{"formula": "La₂ON", "sg": "R-3m", "xc": "DFT-r2SCAN", "nearest neighbours (La–N) [Å]": 2.59, "nearest neighbours (La–O) [Å]": 2.63}
{"formula": "Sn₅Pt₅Nb₄", "sg": "I-4", "xc": "DFT-r2SCAN", "nearest neighbours (Nb–Pt) [Å]": 2.60, "nearest neighbours (Pt–Sn) [Å]": 2.67}
{"formula": "GaPtNb₂", "sg": "Pmmm", "xc": "DFT-r2SCAN", "nearest neighbours (Nb–Nb) [Å]": 2.75, "nearest neighbours (Pt–Ga) [Å]": 2.78}
{"formula": "Mn2Ni3IrGa2", "sg": "P-4m2", "xc": "DFT-r2SCAN", "nearest neighbours (Mn–Ni) [Å]": 2.50, "nearest neighbours (Ni–Ga) [Å]": 2.51, "nearest neighbours (Ir–Ga) [Å]": 2.57}
{"formula": "NbMnIrAl", "sg": "F-43m", "xc": "DFT-r2SCAN", "nearest neighbours (Mn–Al) [Å]": 2.64, "nearest neighbours (Nb–Ir) [Å]": 2.64, "nearest neighbours (Nb–Mn) [Å]": 2.64}
{"formula": "Ga₈PtO₈", "sg": "Fm-3m", "xc": "DFT-r2SCAN", "nearest neighbours (Ga–O) [Å]": 1.86, "nearest neighbours (Pt–Ga) [Å]": 2.42}
{"formula": "Ra2Sr2Sb2O", "sg": "I4/mmm", "xc": "r2SCAN+rVV10", "nearest neighbours (Sr–O) [Å]": 2.56, "nearest neighbours (Ra–O) [Å]": 3.06, "nearest neighbours (Sr–Sb) [Å]": 3.48}
{"formula": "RhFeRbAs₂", "sg": "I-4m2", "xc": "DFT-r2SCAN", "nearest neighbours (Fe–As) [Å]": 2.41, "nearest neighbours (Rh–As) [Å]": 2.41, "nearest neighbours (Rb–As) [Å]": 3.58}
{"formula": "BaMgZn2Br8", "sg": "P-3", "xc": "r2SCAN+rVV10", "nearest neighbours (Zn–Br) [Å]": 2.40, "nearest neighbours (Mg–Br) [Å]": 2.64, "nearest neighbours (Ba–Br) [Å]": 3.64}
{"formula": "CsCaFe2Cl8", "sg": "C2/m", "xc": "r2SCAN+U+rVV10", "nearest neighbours (Fe–Cl) [Å]": 2.22, "nearest neighbours (Ca–Cl) [Å]": 2.70, "nearest neighbours (Cs–Cl) [Å]": 3.46}
{"formula": "Sn₂InCa₈", "sg": "C2/m", "xc": "DFT-r2SCAN", "nearest neighbours (Ca–Sn) [Å]": 3.18, "nearest neighbours (Ca–In) [Å]": 3.23}
{"formula": "CoCaC₂", "sg": "Cc", "xc": "DFT-r2SCAN", "nearest neighbours (C–C) [Å]": 1.35, "nearest neighbours (Co–C) [Å]": 1.89, "nearest neighbours (Ca–C) [Å]": 2.63}